Calculated properties

Formula; System; Theory; Remark; Result
non-crystalline In–Ga–Zn oxide with [In]:[Ga]:[Zn] = 3:1:2; O atom (bonded to 2 In and 2 Zn at 1.94 to 2.10 Å), defect-free, quenched sample 1; r2SCAN; "such values missed their lab check; a learned potential made the glass; the sign means little, as η is near 1"; "¹⁷O quadrupolar coupling constant C_Q -2.23 MHz; EFG asymmetry parameter η 0.96"
amorphous indium-zinc oxide (1:5 In:Zn); O atom (bonded to 4 Zn at 1.91 to 2.02 Å), defect-free, quenched sample 2; LAK on r2SCAN geometries; "such values missed their lab check; a learned potential made the glass"; ¹⁷O quadrupolar coupling constant C_Q 3.26 MHz